1. zirconium titanium oxide (ZrTi$_{5}$O$_{3}$) in P31m: SevenNet-0 (machine-learned potential) volume 12.8 Å³ per atom